At the r2SCAN meta-GGA level, monoclinic ZrO₂ shows an energy relative to the fluorite phase of -55.54 meV per atom.

At the GGA-PBEsol level, monoclinic HfO₂ shows an energy relative to the fluorite phase of -69.45 meV per atom.